Simulation summary

transition-state theory on optB88-vdW//r2SCAN+rVV10 (no better than guessing on published processes) run on clean TiN(100) versus amorphous Al2O3 with a surface OH density of 7.2 per nm², initial uptake of bis(tert-butylimido)bis(dimethylamido)molybdenum after the inhibitor aniline (100 Pa; a full layer wherever it stays), precursor gas at 10 Pa (remark: r2SCAN+rVV10 missed its lab check on sticking probabilities; first steps on ideal surfaces, not a film's selectivity; one patch of a glass that a learned potential made; the slab has a lower form; this approach missed its lab check on selectivity; uptake on TiN(100) may be too low) finished: orders of magnitude in uptake-rate ratio, TiN(100) over Al2O3, at 150 °C = -66.1